Calculated properties

amorphous InGaZnO4 of low density (5.24 g/cm³), O atom (neighbours Ga at 1.78 Å (which has 4 O), Zn at 1.97 Å (4 O), Zn at 1.97 Å (3 O); 2.96 Å from the defect) at an O vacancy holding two H (charge 0; as two H on metals; the missing O was bonded to 2 Ga and 1 Zn; nearest metals Zn at 1.7 Å, Ga at 2.0 Å, Ga at 2.7 Å, Zn at 2.8 Å and Zn at 3.5 Å) by DFT (r2SCAN) (remark: not checked against measurements; a learned potential made the glass; includes a lasting rearrangement of the glass; with the core hole its sign may differ) -> initial-state O 1s core-level binding energy shift relative to the O average in the defect-free film 0.21 eV, initial-state O 1s core-level shift (CLS) from the same atom's binding energy in the pristine structure 0.46 eV
amorphous In-Ga-Zn oxide (In:Ga:Zn = 3:1:2), O atom (bonded to 1 In, 1 Ga and 2 Zn; 3.06 Å from the defect) at interstitial H (charge +1; as a hydroxyl; nearest metals Zn at 2.2 Å, Ga at 2.5 Å, Ga at 2.8 Å, Zn at 2.8 Å and In at 3.0 Å) by DFT (r2SCAN) (remark: not checked against measurements; a learned potential made the glass; without the cell's charged background, about 0.2 eV higher per unit of positive charge; with the core hole its sign may differ) -> initial-state O 1s core-level binding energy shift relative to the O average in the defect-free film 0.15 eV, initial-state O 1s core-level shift (CLS) from the same atom's binding energy in the pristine structure -0.05 eV